Simulation summary

formula & space group & case & functional & remark & surface formation energy [J m-2] \\
\hline
tetragonal Hf1 Ni1 Rh1 Zn1 (100) & No. 119 & 6.0 Å slab & HSE06 & doubtful: it includes the strain energy of another functional's geometry & 2.03 \\
Ga2Al5N7 & C2/m & (100) surface, 9.1 Å film & PBEsol & doubtful: the cells may differ in a second way, such as a distortion that only some of them made, so their differences needn't come from the stated change & 1.72 \\
TiPdAu2 & Pmmn & (100) surface, 9.4 Å film & WC & doubtful: it includes the strain energy of another functional's geometry & 1.50 \\
cubic Au1 Pd2 Zn1 (110) & No. 225 & 11.0 Å slab & PET-OMat-S (machine-learned potential) & - & 1.04 \\
monoclinic Au1 Pd4 Sn1 (100) & No. 12 & 16.7 Å slab & HSE06 & doubtful: it includes the strain energy of another functional's geometry & 1.32 \\
orthorhombic Ba1 Cu2 S2 (001) & No. 62 & 15.3 Å slab & LDA & doubtful: it includes the strain energy of another functional's geometry & 1.05 \\
Zr5TiZn4 & P4/mmm & (110) surface, 9.2 Å film & r2SCAN+rVV10 & - & 1.94 \\
Pd4Ag3 & I4/mmm & (101) surface, 8.3 Å film & r2SCAN+D3(BJ)-ATM & doubtful: it includes the strain energy of another functional's geometry & 1.71 \\
orthorhombic Ga5 N2 P3 (100) & No. 44 & 3.6 Å slab & r2SCAN & - & 0.62 \\
MgInBi & F-43m & (110) surface, 9.9 Å film & SG4 & - & 0.54 \\
trigonal ordered NaTaSe$_{0.5}$S$_{1.5}$ (11$\bar{2}$0) & No. 156 & 5.1 Å slab & HSE06 & doubtful: it includes the strain energy of another functional's geometry & 1.09 \\
CdZn2S2Se & P63mc & (10-10) surface, 3.4 Å film & r2SCAN & - & 0.32 \\
tetragonal Sc4 Y1 (110) & No. 139 & 4.7 Å slab & PBEsol & - & 1.14 \\
rhombohedral Mo1 V4 (0001) & No. 166 & 17.4 Å slab & r2SCAN & - & 3.25 \\
monoclinic As1 Sc5 Se5 (100) & No. 12 & 17.1 Å slab & MACE-MPA-0 (machine-learned potential) & - & 1.06 \\
hexagonal Au5 Ta1 (10$\bar{1}$0) & No. 189 & 17.1 Å slab & EAM (force field) & - & 0.97 \\
trigonal Ag1 Mg6 Pt2 (10$\bar{1}$0) & No. 164 & 15.9 Å slab & WC & doubtful: it includes the strain energy of another functional's geometry & 1.25 \\
trigonal ordered BeHg$_{0.5}$Zn$_{0.5}$Te$_2$ (11$\bar{2}$0) & No. 156 & 4.2 Å slab & PBEsol & - & 0.21 \\
monoclinic Cu1 F4 Pb1 (010) & No. 12 & 8.6 Å slab & r2SCAN & doubtful: it includes the strain energy of another functional's geometry & 0.45 \\
monoclinic Ag1 Mn2 Pd6 (100) & No. 12 & 4.1 Å slab & r2SCAN & not the ground state & 1.71 \\
Mg2AuSn & P4/mmm & (110) surface, 6.9 Å film & r2SCAN+rVV10 & doubtful: it includes the strain energy of another functional's geometry & 0.88 \\
monoclinic Al6 As1 Sb5 (100) & No. 5 & 6.4 Å slab & LDA & doubtful: it includes the strain energy of another functional's geometry & 0.75 \\
tetragonal VO (vanadium monoxide) & No. 129 & (100) slab, 4.2 Å slab & WC & doubtful: it includes the strain energy of another functional's geometry & 1.60 \\
tetragonal F3 In1 Tl1 (100) & No. 139 & 6.5 Å slab & PET-OMAD-S (machine-learned potential) & - & 0.29 \\